DFT results

IrBiS (space group P213) (-3.6% uniaxial strain along [001], other dimensions held) was studied in r2SCAN, where its mean electron mass equals 0.42 m_e.

Within r2SCAN, CsF3Pb (space group R3c, no. 161) is found to have a mean electron mass of 0.90 m_e.

Within mBJ, Ba3Ge2O8Sr (space group Amm2, no. 38) is found to have a mean electron mass of 0.51 m_e.

C12H8N2O4 (space group P-1, no. 2) (external pressure of 4 GPa) was studied in r²SCAN+D4 (remark: doubtful), where its mean electron mass equals 0.87 m_e.

Within LDA, CdKO2Rb (space group I4mm, no. 107) (under biaxial strain of +3% in the (001) plane) is found to have a mean electron mass of 0.61 m_e.

CN6O (space group Pnma, no. 62) (under biaxial strain of +0.75% in the (001) plane) was studied in r²SCAN+D3(BJ) (remark: doubtful), where its mean electron mass equals 3.10 m_e.

Within LDA, C6F8O4 (space group P-1, no. 2) (external pressure of 3 GPa) (remark: doubtful) is found to have a mean electron mass of 4.83 m_e.

C32H34N2O2S2 (space group P-1, no. 2) was studied in HSE06+D3(BJ) (remark: doubtful: the cell isn't fully relaxed), where its mean electron mass equals 3.05 m_e.

BeSe (space group P-3m1) (on the lattice of BeS) was studied in r²SCAN+D3(BJ), where its mean electron mass equals 0.50 m_e.

Within HSE06, powellite (CaMoO4) is found to have a mean electron mass of 2.36 m_e.

Within r2SCAN, Cd2F5K (space group Immm, no. 71) is found to have a mean electron mass of 0.49 m_e.

Within r2SCAN, As2ClFH8 (space group F-43m, no. 216) (remark: doubtful) is found to have a mean electron mass of 0.40 m_e.